Task: estimate the MACE-MPA-0 (machine-learned potential) result for cubic Mn2CoZn (F-43m, cubic) (remark: not the ground state).
Answer: ΔHf 0.03 eV per atom